Co2Pd7Ni5 [P3m1]
functional: EAM (force field)
elastic modulus C44: 39.81 GPa
Poisson's ratio from the Hill-averaged bulk and shear moduli: 0.356

Y5InSe4 [I4/m]
functional: PET-OMat-S (machine-learned potential)
elastic modulus C44: 19.78 GPa
Poisson's ratio from the Hill-averaged bulk and shear moduli: 0.282
longitudinal wave speed cL in a polycrystal: 4.354 km/s
polycrystalline shear wave velocity: 2.401 km/s
ΘD (elastic): 271.0 K

Zr2AuAg [P4mm]
functional: PET-OMAD-S (machine-learned potential)
elastic modulus C44: 76.01 GPa
Poisson's ratio from the Hill-averaged bulk and shear moduli: 0.313
longitudinal wave speed cL in a polycrystal: 4.275 km/s
polycrystalline shear wave velocity: 2.230 km/s
ΘD (elastic): 276.8 K

Rh5Pt3 [P4/mmm]
functional: PET-OMAD-S (machine-learned potential)
elastic modulus C44: 159.4 GPa
Poisson's ratio from the Hill-averaged bulk and shear moduli: 0.292
longitudinal wave speed cL in a polycrystal: 5.412 km/s
polycrystalline shear wave velocity: 2.933 km/s
ΘD (elastic): 404.0 K

Mg5Zn4Al4 [I4/m]
functional: PET-OMAD-S (machine-learned potential)
elastic modulus C44: 26.78 GPa
Poisson's ratio from the Hill-averaged bulk and shear moduli: 0.312
longitudinal wave speed cL in a polycrystal: 4.999 km/s
polycrystalline shear wave velocity: 2.615 km/s
ΘD (elastic): 331.9 K

PdPt3Te8 [R-3]
functional: DFT (r2SCAN)
remark: doubtful: differences from other cells or methods may come from unequal k-meshes, smearings or other settings
elastic modulus C44: 32.37 GPa

Ir2Si [Fm-3m]
functional: DFT-PBEsol
elastic modulus C44: 43.24 GPa
Poisson's ratio from the Hill-averaged bulk and shear moduli: 0.379
longitudinal wave speed cL in a polycrystal: 4.886 km/s
polycrystalline shear wave velocity: 2.156 km/s
ΘD (elastic): 296.5 K

Ag3Cu2 [R-3m]
functional: EAM (force field)
elastic modulus C44: 30.99 GPa
Poisson's ratio from the Hill-averaged bulk and shear moduli: 0.366
longitudinal wave speed cL in a polycrystal: 4.004 km/s
polycrystalline shear wave velocity: 1.838 km/s
ΘD (elastic): 248.1 K